Calculated properties

An O atom (bonded to 1 In, 1 Ga and 1 Zn; 3.67 Å from the defect) at an O vacancy (charge 0; the missing O was bonded to 1 In, 1 Ga and 1 Zn; nearest metals Ga at 1.4 Å, Zn at 1.6 Å, In at 2.4 Å, Ga at 3.1 Å and In at 3.4 Å) in non-crystalline In–Ga–Zn oxide with [In]:[Ga]:[Zn] = 1:3:2 was studied in DFT (r2SCAN) (remark: not checked against measurements; a learned potential made the glass; with the core hole its sign may differ), where its initial-state O 1s binding-energy shift (relative to its element's mean in the defect-free film) equals -0.26 eV and its initial-state O 1s binding-energy shift (relative to the same atom without the defect) equals -0.07 eV.

Vacancy-mediated migration of Au in titanium disilicide in Fddd (substitutional on the Si site, paired with V_Si, lattice parameters a < b < c) was studied in PBEsol on r2SCAN geometries (remark: not checked against measurements; activation energies built on it missed their lab check), where its migration barrier (within the (001) plane) equals 1.31 eV, its upper bound on the migration barrier (in all three dimensions) equals 1.34 eV and its top of the highest hop in which the guest moves (above the lowest guest-vacancy pair) equals 1.06 eV.

Within harmonic transition-state theory on optB88-vdW//rev-vdW-DF2, the reaction MoCp(CO)2(NO)* → Mo(CO)2(NO)* + (Cp)* on Mo(110) precovered with 1.1 (Cp) per nm² (surface cell area 1.75 nm²) (remark: the same calculation in rev-vdW-DF2 missed its lab check on clean surfaces' barriers; it may split as it lands; DFT didn't follow the whole path; may be too fast, as any rise to the separated fragments isn't counted) is found to have a log10 of the forward rate constant in s⁻¹ (200 °C) of -13.6, a log10 of the forward rate constant in s⁻¹ (300 °C) of -8.8 and a log10 of the forward rate constant in s⁻¹ (400 °C) of -5.4.

The ligand transfer F* + SiCl(CH3)3 → Cl* + SiF(CH3)3, which hands Cl to a top Si atom (originally bonded to 3 O and 1 F) on (101) surface of α-cristobalite SiO2 with 4.9 F/nm² (1.63 nm² surface cell) was studied in r2SCAN+rVV10, where its zero-point correction to the activation barrier (from the adsorbed state) equals 0.00 eV, its zero-point correction to the transition-state energy (relative to the separated reactants) equals 0.02 eV, its zero-point correction to the adsorption energy before reaction equals 0.03 eV and its zero-point correction to the reaction energy (from the separated reactants to the separated products) equals -0.01 eV.

Within optB88-vdW//rev-vdW-DF2, the dissociation of cyclo[CH2CH2CH2CHCHCH]* into chd* and H* on the Ir(111) surface (chd: 1,3-cyclohexadiene) (remark: the same calculation in rev-vdW-DF2 missed its lab check) is found to have an activation barrier from the adsorbed reactant of 0.66 eV.

triclinic ruthenium tetraphosphide was studied in r2SCAN+rVV10//rev-vdW-DF2 (remark: not checked against measurements), where its harmonic enthalpy of formation at 298 K (from solid Ru and black phosphorus) equals -0.536 eV/atom.

the reaction Al(Me-amd)* → Al* + Me-amd* on Rh(111) (Me-amd: N,N'-dimethylacetamidinate) was studied in rev-vdW-DF2 (remark: this method puts whole depositions too far uphill), where its reaction energy (each species adsorbed separately) equals 0.51 eV.

Within ωB97M(2)//PBE0-D3(BJ), the gas-phase reaction Sb(OtBu)3 + H2O → Sb(OH)(OtBu)2 + tBuOH (remark: not checked against measurements) is found to have a reaction enthalpy at 298 K of 3.3 kJ/mol.

An O atom (of a hydroxyl; neighbours In at 2.24 Å (which has 6 O), In at 2.27 Å (6 O); H at 0.985 Å; 0.99 Å from the defect) at interstitial H (charge -1; as a hydroxyl; nearest metals In at 2.6 Å, In at 2.7 Å, In at 3.0 Å, In at 3.1 Å and In at 3.2 Å) in amorphous In2O3 was studied in HSE06 ΔSCF on r2SCAN geometries (remark: a learned potential made the glass; it may ionize in a larger cell; metals trap two of the electrons, and in HSE06 such forms are almost never as stable as charge +1; includes a lasting rearrangement of the glass; without the cell's charged background, about 0.2 eV higher per unit of positive charge), where its core-level O 1s binding-energy shift (relative to its element's mean in the defect-free film) equals 1.33 eV.

Within r2SCAN+rVV10, the reaction O-H* + MoO2Cl2 → O-MoO2Cl* + HCl at a full inhibitor layer of 3-hexyne (bound by hexyne + H* → C6H11*; 2.7 per nm²) on a-MoO3 with 4.1 OH/nm² (Mo native oxide model) (1.46 nm² supercell) (remark: not checked against measurements; from a constrained structure, not a true saddle; one patch of a glass that a learned potential made; the products lie above the transition state) is found to have a transition-state energy (relative to the separated reactants) of 0.13 eV and a shift of the transition-state energy by the inhibitor (inhibited less uninhibited surface, each at its best site) of 0.10 eV.

A W–vacancy defect pair (W_Hf–V_O) in monoclinic hafnium oxide in P21/c (lowest formation energy configuration for each q) was studied in hybrid DFT (HSE06) (remark: the supercell may bias an open shell's anisotropy; not checked against measurements), where its transition level above the valence band top at a hydrostatic volume change of -1.5% (+1/0) equals 3.763 eV, its transition level above the valence band top at a hydrostatic volume change of +1.5% (+1/0) equals 3.727 eV, its transition level above the valence band top at -2% biaxial strain in the (001) plane (+1/0) equals 3.903 eV, its transition level above the valence band top at +2% biaxial strain in the (001) plane (+1/0) equals 3.647 eV, its transition level above the valence band top at -1% strain under uniaxial stress along [100] (+1/0) equals 3.776 eV and its transition level above the valence band top at +1% strain under uniaxial stress along [100] (+1/0) equals 3.699 eV.

Within scalar-relativistic r2SCAN, an isolated pair of neutral Ca and Ni atoms (lowest electronic state found) is found to have a highest occupied orbital energy (0.5 Å apart) of -3.60 eV, a highest occupied orbital energy (0.6 Å apart) of -2.85 eV, a highest occupied orbital energy (0.7 Å apart) of -3.72 eV, a highest occupied orbital energy (0.8 Å apart) of -3.99 eV, a highest occupied orbital energy (0.9 Å apart) of -3.89 eV and a highest occupied orbital energy (1 Å apart) of -3.74 eV.

Al at the Ga position in beta-gallium oxide (tet. Ga position, uncharged, defect conc. 1E20 cm-3, directional avg.) was studied in PBEsol (partly with r2SCAN force constants) + T-matrix and Boltzmann transport (remark: the same calculation in r2SCAN missed its lab check), where its lattice thermal conductivity at 300 K (free paths limited by boundaries to 20 nm) equals 5.54 W/(m K), its lattice thermal conductivity at 300 K (free paths limited by boundaries to 100 nm) equals 9.00 W/(m K) and its lattice thermal conductivity at 300 K (free paths limited by boundaries to 1000 nm) equals 13.6 W/(m K).

WF6 adsorbed on single-layer WSe2 without a substrate (not dissociated, surface concentration 0.66E14 cm-2) was studied in r2SCAN+rVV10 (remark: the gap nearly closes, so it's sensitive to the cell and method), where its shortest nonbonded distance from adsorbate W to surface Se equals 4.39 Å and its largest change in W-F bond length on adsorption equals 0.003 Å.

The removal of one surface atom as MgCl2(g) on initially bare (100)-oriented MgO after a surface uptake of 2.8 × 10¹⁴ HCl/cm² (1.41 nm² surface cell) was studied in HSE06//r2SCAN+rVV10 (remark: not checked against measurements; a rebuilt layer, which a real surface needn't reach; an upper bound), where its removal energy (at the easiest site found, with any ligands taken from the surface) equals 2.18 eV.

Within DFT (r2SCAN), an In atom (bonded to 5 O; 3.60 Å from the defect) at interstitial H (charge -1; as H on metal; nearest metals Zn at 1.6 Å, In at 2.1 Å, In at 3.1 Å, In at 3.6 Å and Zn at 3.6 Å) in indium zinc oxide (amorphous, 2 In per 1 Zn) (remark: such values missed their lab check, which had only other elements; a learned potential made the glass; usually not the lowest form at this charge) is found to have a quadrupole coupling C_Q of ¹¹⁵In of -192 MHz and a field-gradient asymmetry η of 0.33.

An In atom (bonded to 5 O; 2.62 Å from the defect) at an O vacancy (charge +2; the missing O was bonded to 3 In and 2 Zn; nearest metals Zn at 2.2 Å, In at 2.4 Å, In at 2.4 Å, Zn at 2.4 Å and In at 2.6 Å) in indium zinc oxide (amorphous, 1 In per 2 Zn) was studied in HSE06 on r2SCAN geometries (remark: such values missed their lab check, which had only other elements; a learned potential made the glass), where its quadrupole coupling C_Q of ¹¹⁵In equals 226 MHz.

one additional H atom incorporated in an amorphous TiSi matrix (one cell, ground-state site, nearby Ti at 1.86, 1.89, 1.92 and 1.93 Å) was studied in DFT (r2SCAN) (remark: a learned potential made the glass), where its vibrational frequency of H in the fixed host (lowest of three modes) equals 1109 cm⁻¹, its vibrational frequency of H in the fixed host (middle of three modes) equals 1232 cm⁻¹ and its vibrational frequency of H in the fixed host (highest of three modes) equals 1343 cm⁻¹.

perovskite SrTiO3 with 1 Sc for Ti and 1 Ta for Ti in 8 formula units (lowest arrangement found, stress-free, space group P1, pseudocubic axes a ≤ b ≤ c) was studied in PBEsol on r2SCAN+rVV10 geometries (remark: not checked against measurements; functionals give different space groups), where its mean Born effective charge of O along a equals -3.09 e, its mean Born effective charge of O along b equals -3.09 e and its mean Born effective charge of O along c equals -2.96 e.

Within r2SCAN + a Boltzmann size-effect model, Ti3B4 in Immm (single-crystalline, specularity parameter p = 0, average over crystal orientations) (remark: not checked against measurements; its bulk resistivity comes from a calculation that missed its lab check) is found to have a square-wire resistivity at 295 K (5 nm wide) of 49.2 μΩ cm, a square-wire resistivity at 295 K (10 nm wide) of 31.8 μΩ cm, a square-wire resistivity at 295 K (20 nm wide) of 23.0 μΩ cm and a square-wire resistivity at 295 K (50 nm wide) of 17.8 μΩ cm.

Within r2SCAN with a full core hole, the mean spectrum of 8 random O atoms in non-crystalline In–Ga–Zn oxide with [In]:[Ga]:[Zn] = 3:1:2 (defect-free, melt-quenched sample 2, broadened by 1 eV, energy scale aligned to the experimental peak of ZnO) (remark: such values missed their lab check; a learned potential made the glass) is found to have an onset of the O K-edge absorption (where the cross-section reaches 0.25 Mb) of 531.92 eV, a centroid of the O K-edge absorption (over 528 to 548 eV) of 538.45 eV, a peak energy of the O K-edge absorption (1st of 2 peaks) of 534.3 eV and a peak energy of the O K-edge absorption (2nd of 2 peaks) of 537.0 eV.

[Y(NH3)(OH)(H2O)6]²⁺ in aqueous solution (spin singlet, dodecahedral coordination) was studied in ωB97M-V/SMD//B3LYP-D4 with no outer waters, where its HOMO energy equals -10.388 eV, its LUMO energy (may be a diffuse state) equals 0.329 eV, its continuum solvation energy equals -902.8 kJ/mol and its dipole moment (about the center of mass) equals 6.24 D.

Within one-shot HSE06 on r2SCAN+rVV10 orbitals and geometries, a free-standing (111) slab of polar orthorhombic (Pca21) Hf0.5Zr0.5O2 with 5 cation layers (polar c axis, layer-by-layer Hf/Zr ordering, NH2⁻ and H⁺ adsorbed on the positive and negative faces respectively, each at 1 per 45 Å²) (remark: not checked against measurements; sensitive to the arrangement of H) is found to have a change in ionisation energy from the bare film (from the bulk band edge, mean of both faces) of -0.79 eV.

Within r2SCAN+rVV10, BaCeO3 with the defect pyrochlore structure (relaxed to zero stress) (remark: not checked against measurements; the defect-pyrochlore cell's phonons weren't tested) is found to have an energy relative to the perovskite phase of 1182.8 meV per formula unit.